Simulation summary

## monoclinic ordered Sn0.5Ge0.5Se0.25Te0.75 (space group No. 6), +1% biaxial strain in the (001) plane, other dimensions held
r²SCAN+rVV10 results
⟨d_NN⟩: 2.729 Å
smallest first-neighbour distance of selenium: 2.513 Å
longest Se–neighbour distance in the first coordination sphere: 2.802 Å

## orthorhombic W2MoO9 (space group No. 65)
LAK results
computed band gap: 0.70 eV